Calculated properties

cubic Fe2HfSn (No. 225) by r2SCAN meta-GGA -> optical reflectivity R at 450 nm 40 %, optical reflectivity R at 550 nm 38 %, optical reflectivity R at 633 nm 46 %, optical reflectivity R at 650 nm 47 %
tetragonal GaIr2V (No. 139) by r2SCAN meta-GGA -> optical reflectivity R at 450 nm 61 %, optical reflectivity R at 550 nm 56 %, optical reflectivity R at 633 nm 54 %, optical reflectivity R at 650 nm 54 %